Simulation summary

Formula & Space group & Case & Functional & Remark & Result \\
\hline
H-covered Si(001)-2×1 with unrebonded SB steps & - & reaction GeH4(g) + H* → GeH3* + H2(g) (exchange with a surface group; the molecule's Ge atom gives one of its own H atoms to the leaving group, and takes the surface's) at a surface Si atom at a step's edge, cell cross-section 4.73 nm² parallel to the surface & rev-vdW-DF2//r2SCAN+rVV10 & not checked against measurements & E_ads before reaction (negative = bound) -0.20 eV; energy of reaction between isolated reactants and isolated products -0.16 eV; reaction energy ΔE, separated reactants → adsorbed products (before desorption) -0.21 eV; desorption energy of the gaseous product 0.04 eV \\
wurtzite AlN & P63mc & vacancy of Al next to a vacancy of N, charge +3, spin 3/2, about Cs symmetry, nucleus: Al with 4 N at 1.87 to 1.90 Å, 1.9 Å from the atom with the most spin, mean of 2 alike & PBEsol on HSE06 geometries & a state with opposed spins is lower; the ground state is unsure; the isotropic part lacks core polarization & isotropic component of the aluminum-27 hyperfine interaction -8.01 MHz; axial hyperfine coupling constant b of ²⁷Al with A∥ = a + 2b 0.49 MHz \\
bare RuAl(110) & - & N atom (bonded to 3 H, and to Ru of the surface) of intact adsorbed NH3, coverage 1.00 per nm² & PBEsol ΔSCF on r2SCAN+rVV10 geometries & not checked against measurements & E_B(N 1s) + Φ(adsorbate-free surface) − E_B(N 1s of N bonded to 3 H in gas-phase NH₃) -0.52 eV \\
aqueous conversion of [ZrCl2(H2O)6]²⁺ (dodecahedral, singlet) to [ZrCl2(H2O)5]²⁺ (pentagonal bipyramidal, singlet) & - & water in the balanced reaction taken as liquid & LC-ωPBE-D3(BJ)/SMD//B3LYP-D4 with no outer waters & not checked against measurements & ΔG°(25 °C) -0.3 kJ/mol \\
Cu (111), bare & - & reaction SiMe3(NEt2) → SiMe3* + NEt2* (SiMe3(NEt2) = (diethylamino)trimethylsilane), cell footprint 0.88 nm² & r2SCAN+rVV10 & not checked against measurements & reaction energy with the products still adsorbed and the surface annealed, referenced to the separated reactants -0.63 eV \\
4H-SiC & P63mc & F on C's site next to a vacancy of C, in its lowest form at each charge & HSE06 hybrid DFT & not checked against measurements & ΔE_f (q = -1, E_F = E_VBM) at a hydrostatic volume change ΔV/V_0 = -1.5% 69 meV; ΔE_f (q = -1, E_F = E_VBM) at a hydrostatic volume change ΔV/V_0 = +1.5% -85 meV; change in defect formation energy at -2% biaxial strain in the (001) plane for charge state -1, with the Fermi level at the VBM -18 meV; change in defect formation energy at +2% biaxial strain in the (001) plane for charge state -1, with the Fermi level at the VBM -387 meV; change in defect formation energy at -1% strain under uniaxial stress along [100] for charge state -1, most favorable orientation, Fermi level at the VBM -99 meV; change in defect formation energy at +1% strain under uniaxial stress along [100] for charge state -1, most favorable orientation, Fermi level at the VBM -163 meV \\
tetragonal (P42/nmc) HfO2 with Ca on 3.12% of the cation sites and Nb on 6.25% of the cation sites & - & stress-free, one quasi-random Hf29Nb2CaO64 cell & r2SCAN meta-GGA & not checked against measurements; the tetragonal cell is distorted, and is tetragonal only on average & average high-frequency dielectric constant ε_∞ 4.81 \\
surface reaction H₂O* + Cl* → HCl* + OH* on the Si-terminated NiSi₂(111) surface & - & - & harmonic transition-state theory on r2SCAN+rVV10//rev-vdW-DF2 & the same calculation in rev-vdW-DF2 missed its lab check on barriers & base-10 logarithm of the per-site reverse rate constant in s⁻¹ at 300 °C and unit coverages 11.3 \\
Sn–O bond rupture upon OH⁻ attack on the Sn-silicate model compound Sn(OH)₃-OSi(OH)₃ in aqueous media & - & microsolvated by 3 additional H2O, c(etchant) = 1 mol/L, bond hydrolysis & LC-ωPBE-D3(BJ)/SMD//B3LYP-D4 & this method missed its lab check; includes the metal's uptake of water; the metal may hold too few waters; forms with a further bridge, which can be much lower, were left out & G(reactant complex) − G(separated reactants) at 25 °C -92.8 kJ/mol; free energy of the product complex with respect to the isolated reactants at 25 °C -75.1 kJ/mol \\
In-Ga-Zn oxide (amorphous, 1:3:2 metal atomic ratio) & - & Ga atom (bonded to 5 O; 3.86 Å from the defect) at interstitial H (charge -1; as a hydroxyl; nearest metals Zn at 2.4 Å, Zn at 2.5 Å, Zn at 2.8 Å, In at 2.9 Å and Ga at 2.9 Å) & HSE06 on r2SCAN geometries & such values missed their lab check; a learned potential made the glass; metals trap two of the electrons, and in HSE06 such forms are almost never as stable as charge +1 & C_Q (e²qQ/h) of ⁷¹Ga -13.4 MHz \\
amorphous In-Zn oxide (In:Zn = 1:3) & - & In atom (bonded to 6 O; 2.64 Å from the defect) at interstitial H (charge -1; as H on metal; nearest metals Zn at 1.7 Å, Zn at 1.7 Å, In at 2.6 Å, Zn at 2.8 Å and Zn at 3.0 Å) & HSE06 on r2SCAN geometries & such values missed their lab check, which had only other elements; a learned potential made the glass; usually not the lowest form at this charge; includes a lasting rearrangement of the glass; the sign means little, as η is near 1 & ¹¹⁵In quadrupolar coupling constant C_Q -210 MHz \\
clean germanium-terminated silicon (001) surface, 2×1 & - & reaction Te (adatom) + Ge (top layer) → Te (top layer) + Ge (adatom) (an adatom's exchange into the top layer), cell cross-section 2.36 nm² parallel to the surface & r2SCAN+rVV10 & not checked against measurements & net energy change on reaction, ΔE -0.28 eV \\